First-principles data

## F-43m ZnTe containing 5.6×10²⁰ cm⁻³ of Al_Zn defects (3.12% of Zn sites), regular array of uncharged dopant atoms, r2SCAN+rVV10-optimized cell of the undoped host, spin-orbit effects omitted
LAK on r2SCAN geometries results
remark: not checked against measurements
number of conduction electrons per impurity atom: 1

## bixbyite In2O3 [Ia-3], Mo on In's site, charge +2, spin 1/2, on the In site with 6 O at a mean 2.19 Å, about C2 symmetry, nucleus: In with 6 O at 2.10 to 2.44 Å, 3.44 Å from the atom with the most spin, mean of 2 alike
DD-PBE0 on HSE06 geometries results
quadrupolar coupling constant CQ of ¹¹⁵In: -91.6 MHz
integrated spin magnetization in the atom's Voronoi volume: 0.001 electrons

## second transition state in the aqueous cleavage of the B-O bond of B(OH)2-OSi(OH)3 (a cluster model of borosilicate glass) by H3PO4, 6 further explicit waters, etchant at 1 mol/L, associative path; at this point: B-O breaks and H transfer
B3LYP-D4/C-PCM results
d(B–O) for the bond to the leaving group: 1.999 Å
imaginary frequency magnitude: 183 cm-1

## reaction Ti(N(CH3)2)3(Cp)* → Ti(CH3NCH2)(N(CH3)2)2(Cp)* + H* on Si-terminated C54-TiSi2(111) precovered with 17.6 Ti per nm², in-plane cell area 1.82 nm²
RPBE//rev-vdW-DF2 results
remark: the program warned about an electronic state; it binds differently on the clean surface
TS energy shift, covered minus clean surface, gas-referenced: -2.11 eV

## the aqueous cleavage of the Sn-O bond of Sn(OH)3-OIn(OH)2(H2O) (a cluster model of an oxide of In, Ga, Zn or Sn, such as IGZO or ITO) by HF with H3O⁺, 3 further explicit waters, etchant at 1 mol/L, its parts already together, a path on which the metal first binds the new group
ωB97M-V/SMD//B3LYP-D4 results
remark: this method missed its lab check; includes the metal's uptake of water; the metal may hold too few waters; forms with a further bridge, which can be much lower, were left out
ΔG(INT1) at 25 °C relative to separated reactants (scissile bond intact, incoming non-water ligand coordinated to the metal): -186.0 kJ mol⁻¹
G_rel of intermediate 2 after coordination of a new non-water ligand to the metal and before bond cleavage (25 °C, reference: separated reactants): -136.2 kJ mol⁻¹
Gibbs free energy of TS3 (Sn-O bond cleavage) relative to the separated reactants at 25 °C: -135.2 kJ mol⁻¹
ΔG(separated reactants → product complex) at 25 °C: -164.2 kJ mol⁻¹

## bare Pd(111), Ru atom (bonded to 7 C, and to 3 Pd of the surface) of intact adsorbed Ru(EtCp)2, coverage 0.95 per nm²
PBEsol ΔSCF on r2SCAN+rVV10 geometries results
remark: its lab check passed, but had no case like this; partly dissociated, with a bond stretched by over 18%; its calibration, in a metal, may not carry over; less sure for a transition metal in a compound
Ru 3d5/2 binding energy (referenced to the Fermi level, calibrated to one measured line): 279.77 eV

## F segregated at the Σ5 (310)[001] symmetric tilt grain boundary in fcc Al, A = 1.01 nm² per solute
RPBE results
remark: only its sign in r2SCAN was checked against measurements
solute-induced change in the work of separation per solute atom in the Rice-Wang model, solute staying where cleavage leaves it (negative = embrittling): -1.22 eV

## the aqueous cleavage of the Si-O bond of Si(NH2)3-OSiH3 (a cluster model of silicon oxynitride) by H2PO4⁻, 3 further explicit waters, etchant at 1 mol/L, associative path
ωB97M-V/SMD//B3LYP-D4 results
remark: this method missed its lab check
electronic energy of the product complex relative to the isolated reactants: -116.5 kJ mol⁻¹

## molybdenum [#229], random substitution of molybdenum by magnesium, N_defects/N_sites = 3.0/100, static ions, directional average
r2SCAN + Kubo-Greenwood on PBEsol geometries results
residual resistivity ρ0: 16.4 μΩ-cm
ratio of residual resistivity ρ0 to defect content: 5.5 μΩ cm per % of sites

## hexagonal gallium nitride, complex formed by manganese incorporated on the gallium sublattice and beryllium incorporated on the gallium sublattice, minimum-energy configuration at every charge state
HSE results
remark: not checked against measurements
defect relaxation volume for q = 0: -7.6 Å^3
rate of change of formation energy with (001) in-plane biaxial tensile strain at charge 0: 132 meV/%
lowest slope of formation energy vs. tensile strain among defect orientations, uniaxial stress along [100], charge 0: 1 meV/%
strain derivative of the defect formation energy for uniaxial stress along [100] (tensile strain positive), charge state 0, maximum over defect orientations: 67 meV/%

## the reaction Rh(C2H4)2(acac)* → Rh(C2H4)(acac)* + C2H4* on Rh(211) precovered with 7.9 O per nm², 1.78 nm² cell, acac: acetylacetonate
r2SCAN+rVV10//rev-vdW-DF2 results
remark: the same calculation in rev-vdW-DF2 missed its lab check on clean surfaces' barriers; the surface itself rearranges; any barrier to entering the layer is left out; DFT didn't follow the whole path; the slab's lower magnetic state isn't used
Ea,app (from the gas-phase reactant): -1.09 eV

## uncovered GaAs(110), band of the antisymmetric N-C stretch of CH3 bonded to N (one mode per cell) at the reacting site after the step SiMe3(NMe2) → SiMe3* + NMe2*, in-plane cell area of 1.4 nm²
r2SCAN+rVV10 results
remark: not checked against measurements; the product may have lower forms
infrared intensity I⊥ (per cell, field perpendicular to the surface plane): 0.5 km/mol

## amorphous In-Ga-Zn oxide (In:Ga:Zn = 1:3:6), Zn atom (bonded to 4 O at 1.90 to 2.05 Å), defect-free, quenched sample 5
HSE06 on r2SCAN geometries results
remark: such values missed their lab check; a learned potential made the glass; the sign means little, as η is near 1
⁶⁷Zn NMR quadrupolar coupling parameter C_Q: 18.1 MHz

## Cr(CO)5 + PF3⁺ product channel in the gas-phase dissociation of Cr(CO)5(PF3)⁺
ωB97M-V//ωB97X-D3(BJ) results
remark: not checked against measurements; far from the other functionals; the double hybrid and the other functionals disagree
ΔE_diss(0 K): 5.20 eV

## uncoated hexagonal La2O3 (0001), ordered monolayer of the carboxylic acid C9H18O2 (R-COOH → RCOO* + H*, R = octyl, H* on a surface anion), areal density 3.74 nm⁻², 2-molecule supercell
rev-vdW-DF2 results
remark: includes a rearrangement of the surface
number of tail bonds in the gauche conformation: 0 per cell
average number of bonds to the surface: 3.5 per molecule
mean d(O_mol–La_surf): 2.78 Å

## PtSe2-supported PtSSe layer (S-Pt-Se bottom to top) in AbC BcA registry, stacking order: bottom → top, anions: uppercase, in-plane lattices: strained to match
rev-vdW-DF2 with spin-orbit coupling results
remark: not checked against measurements
valence-band maximum (VBM) energy referenced to the upper vacuum level, at a fraction 0.24 of the path from Γ to K: -5.018 eV
layer 1 character of the valence-band maximum (bottom layer = 1): 75 %
layer 2 character of the valence-band maximum (bottom layer = 1): 25 %
lowest conduction-band energy referred to the vacuum above (at 0.50 of the way from the zone centre to M): -4.460 eV
layer-projected weight of the conduction band minimum (CBM) on layer 1 from the bottom: 23 %
layer-projected weight of the conduction band minimum (CBM) on layer 2 from the bottom: 77 %

## surface reaction NH3* → NH2* + H* over Ir(111) at a Me-amd coverage of 2.5 per nm², 1.61 nm² cell, Me-amd: N,N'-dimethylacetamidinate
harmonic transition-state theory on RPBE//rev-vdW-DF2 results
log10 of the forward rate coefficient in s⁻¹ at 200 °C: 3.4
log10 of the forward rate coefficient in s⁻¹ at 300 °C: 5.1
log10 of the forward rate coefficient in s⁻¹ at 400 °C: 6.3
log10 of the site-normalized backward rate constant in s⁻¹ at unit coverages, 300 °C: 6.1

## an intermediate of the gas-phase ligand exchange Sc(CH3)2Cl + Al(CH3)3 → Sc(CH3)3 + Al(CH3)2Cl, singlet, with both the old and the new bonds
r2SCAN-D4//ωB97X-D3(BJ) results
remark: not checked against measurements
H(298 K) − ΣH(free reactants, 298 K): -147.3 kJ mol⁻¹

## (001) facet of monoclinic HfO2 hydroxylated to 7.6 bridging OH sites per nm², band of the O-H stretch of hydrogen-bonded OH bonded to two Hf (4 modes per cell), in-plane cell area of 1.1 nm²
GGA-PBEsol results
remark: not checked against measurements
infrared intensity I⊥ (per cell, field perpendicular to the surface plane): 9.7 km/mol

## aluminum nitride [#186], oxygen interstitial at a perfect basal screw dislocation with b = 1/3⟨11-20⟩, Burgers vector 1/3⟨11-20⟩, line along ⟨11-20⟩, core structure: shuffle set, in the middle of a six-membered ring, one defect per 12.4 Å of line
r²SCAN results
remark: this method missed its lab check in Si; the core shifts or is rebuilt, so it depends on the defects' spacing
dislocation binding energy for a Fermi level 0.28 eV above the valence band maximum, positive if attractive: 3.11 eV
dislocation binding energy for a Fermi level 4.6 eV above the valence band maximum, positive if attractive: 1.50 eV

## (101)-oriented α-cristobalite SiO2 with 4.9 single surface silanol groups per square nanometer, etch step (*CH2)SiF(CH3)2 + HF(g) + H2O(g) → *CH3 + H2O(g) + SiF2(CH3)2(g) (HF breaking the last Si-C back bond, with H2O as the proton's relay), simulation cell of 1.63 nm²
transition-state theory on r2SCAN+rVV10 results
remark: this method missed its lab check on barriers
log10 of the elementary-step rate constant in s⁻¹ from the adsorbed state at T = 25 °C: -18.6
log10 of the elementary-step rate constant in s⁻¹ from the adsorbed state at T = 250 °C: -5.4
log10 of the elementary-step rate constant in s⁻¹ from the adsorbed state at T = 600 °C: 1.7

## SiOₓ (amorphous, x = 1.5, cell formula Si44O66), reaction Si-O + NH3 → Si-NH2 + H-O of one molecule with one Si-O bond, one typical site, bond length 1.62 Å, attacked Si bound to 3 O and 1 Si, leaving O bound to 2 Si with a bond angle of 150°
transition-state theory on r2SCAN+rVV10 results
remark: not checked against measurements; the glass is a bond-switching model; no tunnelling or back reaction
base-10 logarithm of the ZPE-inclusive rate prefactor in s⁻¹ at 25 °C: 11.7
log10(k/s⁻¹) at 400 °C, with the molecule already next to the bond: -7.2
base-10 logarithm of the per-bond reaction rate in s⁻¹ under equilibrium with the gas phase (p = 1 bar, T = 400 °C): -9.6
base-10 logarithm of the ZPE-inclusive rate prefactor in s⁻¹ at 400 °C: 10.9
log10(k/s⁻¹) at 900 °C, with the molecule already next to the bond: 0.3
base-10 logarithm of the per-bond reaction rate in s⁻¹ under equilibrium with the gas phase (p = 1 bar, T = 900 °C): -3.4

## Mo_i in amorphous Ta3N5, +3 charge state, Fermi level at the middle of the gap, averaged over supercells using the most stable site in each
PBEsol on r2SCAN geometries results
remark: not checked against measurements; a learned potential made the glass; charge or spin leaves the guest in some cells
formation energy in the Mo-rich limit (bulk Mo reference): -2.13 eV
solution energy referenced to the isolated Mo atom: -9.25 eV

## oxygen vacancy near the a-La2O3/a-HfO2 interface, distance to interface 1 = 0.5 Å, in a-HfO2, nearest neighbors 2 × Hf, 2 × La
HSE results
remark: one site in one model
total spin magnetization in charge state -1: 1 μ_B
minimum Hf–Hf distance across the vacancy (q = -1): 3.24 Å
largest Hirshfeld-projected spin on any one atom, an Hf atom, charge state -1: 0.23 μ_B

## isolated In adatom at a close-packed step edge of Cu(100)
transition-state theory on PBEsol with r2SCAN+rVV10's prefactor results
remark: the same calculation in r2SCAN+rVV10 missed its lab check on barriers
hop frequency per pathway for crossing the descending step at 25 °C: 60000 s⁻¹
hop frequency per pathway for crossing the descending step at 100 °C: 2e+06 s⁻¹
hop frequency per pathway for crossing the descending step at 250 °C: 1e+08 s⁻¹
hop frequency per pathway for crossing the descending step at 400 °C: 9.3e+08 s⁻¹

## Si46N32C26H28 model of a-SiCN:H at 21 at% H, reaction Si-H + HBr → Si-Br + H2 of one molecule with one Si-H bond, one representative site: d(Si–H) = 1.49 Å, attacked Si neighbors 1 H + 1 N + 2 C, leaving H neighbors 1 Si
PBE0-D3(BJ) on r2SCAN+rVV10 geometries results
remark: barely checked against measurements; the glass is a bond-switching model; this glass's gap and easiest reactions may be those of defects; probably about 0.2 eV too low, to judge by coupled cluster on molecules
energy of the activated complex relative to the free gas and the bare glass: 1.57 eV
barrier height from the molecule's lowest-energy configuration adjacent to the bond: 0.48 eV

## Au at the Cu(111)/TaN(0001) coincidence interface with N-terminated WC-type TaN, 0.66 nm² of interface per solute atom, surface cell ratio 4:3, relative rotation 30°, residual TaN strain -0.6% / -0.6%
RPBE results
remark: the same calculation in r2SCAN missed its lab check; an idealized interface, with no sites tried inside the TaN; the fracture surfaces are metastable
ΔW_sep per solute atom (Rice-Wang), solute on the Cu fracture surface, negative for embrittlement: -0.44 eV

## Si dangling-bond defect of the Si_2O≡Si type near the interface of HfO2 on Si(001), 0.6 Å into the Si from interface 2, the lower (001) face of Si against HfO2, total charge 0, reaction: among the atoms of Si-F + H2O, a step that breaks Si-F, Hf-O, O-Hf, Hf-O and O-H and forms Si-O, O-Hf, O-H, Hf-F and Hf-O
HISS results
remark: one path at one site in one model; a more direct path may be much lower; an end point may not be fully relaxed; more than one step, with one saddle converged; not checked against measurements
forward barrier height: 1.94 eV

## molybdenum monocarbide [#187], vacancy-assisted silver migration, substitutional on the C site, paired with a C vacancy, chemical potentials limited by the elemental phases or spontaneous vacancy formation, competing compounds neglected
RPBE on r2SCAN geometries results
remark: the same calculation in r2SCAN missed its lab check; an upper bound; diffusion in real samples may be far faster
activation energy of diffusion with equilibrium vacancies, Mo-rich: 3.47 eV
activation energy of diffusion with equilibrium vacancies, C-rich: 3.83 eV

## fluorinated β-Ga2O3(010), θ(F) = 11.6 nm⁻², ligand transfer F* + Hhfac → hfac* + HF, which hands hfac to a top Ga atom (originally bonded to 3 F and 2 O), surface area of 1.37 nm² per cell
rev-vdW-DF2//r2SCAN+rVV10 results
remark: not checked against measurements; the surface is metastable, as it has a lower form
ΔE of the deepest bound state found vs. the separated reactants: -1.60 eV
ΔE_reaction, most strongly bound state found to noninteracting products: 0.82 eV

## α-Al2O3 [R-3c], Ca on Al's site next to a vacancy of Al, in its lowest form at each charge
r²SCAN results
remark: not checked against measurements
relaxation volume at charge -2, Fermi level at the top of the valence band: 16.3 Å^3
ΔV_rel (q = -2, EF = EC): 0.4 Å^3
slope of defect formation energy vs. (001) biaxial tensile strain, charge state -2, Fermi level at VBM: -456 meV/%
rate of change of the formation energy with uniaxial-stress tensile strain along [100], q = -2, Fermi energy at the valence band edge, lowest value over orientations: -243 meV/%
strain coefficient of the formation energy (tension positive) for uniaxial loading along [100] with free lateral relaxation, most positive over orientations, charge -2, Fermi level at EV: -81 meV/%

## gaseous TeH(NEtMe), name: (ethylmethylamido)hydridotellurium
binary-encounter-Bethe (BEB) theory on Hartree-Fock orbitals with an ωB97M-V threshold results
remark: this method missed its lab check
maximum total EI cross section: 15.6 Å²